Computed values

compound; space group; system; method; remark; WF [eV]
CoSiZr; Pnma; (0 0 1) surface, 7.0 Å thick layer; DFT-PBEsol; -; 3.56
Sb₃SnTe₆; -; iodine replacing tellurium (site 3 of 6) in a sheet, 1 of 12 replaced; DFT-r2SCAN; doubtful; 4.97
NTi₂Zn; P6₃/mmc; (101̄0) surface, 12.9 Å thick layer; r2SCAN+D3(BJ)-ATM; -; 3.95
Ag₂Ba₃Sn₂; C2/m; (0 1 0) surface, 9.9 Å thick layer; DFT-r2SCAN; -; 2.59